Crystal; Symmetry; System; Theory; Remark; Result
ordered PtSe1.6Te0.4; P3m1, trigonal; chlorine on the selenium site (site 2 of 8), 1 in 32; rVV10; -; density of states within about 0.4 eV of the Fermi level 0.377 states/eV per atom
Cr3Ti3HfN7; I4mm, tetragonal; oxygen on the nitrogen site (site 6 of 7), 7.14% O; r2SCAN+rVV10; not the ground state; "density of states within about 0.4 eV of the Fermi level 0.354 states/eV per atom; spin polarisation near the Fermi level 10.61 %; net spin moment of the cell 16.7 μB; largest spin moment on one atom 2.706 μB"
Zn3PtY2; Pmm2, orthorhombic; neutral missing zinc atom (next to 1 Pt and 2 Zn), 24-atom cell; PBEsol; -; density of states within about 0.4 eV of the Fermi level 0.668 states/eV per atom
BaSi2; C2/m, monoclinic; gallium on the silicon site (site 2 of 2), 1 in 16; optB88-vdW; doubtful: the average over energy may be far from the value at the Fermi level itself, and can even change the other way; density of states within about 0.4 eV of the Fermi level 0.378 states/eV per atom
Ni7Nb; P-6m2, hexagonal; copper on the nickel site (site 3 of 3), 1 in 21; r2SCAN; -; density of states within about 0.4 eV of the Fermi level 1.245 states/eV per atom
Ca6As3O2; Fmmm, orthorhombic; antimony on the arsenic site (8-fold site), 1 in 9; LDA; -; density of states within about 0.4 eV of the Fermi level 0.516 states/eV per atom
InNi2La; Pmma, orthorhombic; lead on the indium site, 1 in 8; AM05; -; density of states within about 0.4 eV of the Fermi level 0.683 states/eV per atom
AlNiCo2; I-4m2, tetragonal; neutral missing nickel atom, 32-atom cell; PBEsol; -; "density of states within about 0.4 eV of the Fermi level 1.048 states/eV per atom; spin polarisation near the Fermi level -50.91 %; net spin moment of the cell 21.12 μB; largest spin moment on one atom 1.455 μB"
In2S; R-3m, rhombohedral; thallium on the indium site (3-fold site), 1 in 16; optB88-vdW; -; density of states within about 0.4 eV of the Fermi level 0.333 states/eV per atom
Hf4SSe4Te3; P1; neutral Se vacancy (site 2 of 4), 24-atom cell; rVV10; doubtful: it relaxed to a cell whose proportions differ from the given one's by over 8%; density of states within about 0.4 eV of the Fermi level 0.373 states/eV per atom
TiPtS4; P-3m1; Rh substituting for Pt, 1 in 6; rVV10; -; density of states within about 0.4 eV of the Fermi level 0.333 states/eV per atom
SnW2NbS8; P3m1, trigonal; bismuth on the tungsten site (site 2 of 2), 1 in 6; r2SCAN+rVV10; -; density of states within about 0.4 eV of the Fermi level 0.318 states/eV per atom
Al3PdLa3Si2; P31m, trigonal; -; HSE06; -; density of states within about 0.4 eV of the Fermi level 0.383 states/eV per atom
RuCo3CuAl3; P4mm; neutral Al vacancy (next to 9 Al, 1 Co and 4 Ru), 32-atom cell; SOGGA; -; "density of states within about 0.4 eV of the Fermi level 0.883 states/eV per atom; spin polarisation near the Fermi level -41.23 %; net spin moment of the cell 13.3 μB; largest spin moment on one atom 1.694 μB"
Ni2FeMn; P4/mmm, tetragonal; -; PBEsol; -; "density of states within about 0.4 eV of the Fermi level 1.023 states/eV per atom; largest spin moment on one atom 2.770 μB"
AlSnS2; R-3m; neutral S vacancy, 28-atom cell; r2SCAN; -; density of states within about 0.4 eV of the Fermi level 0.122 states/eV per atom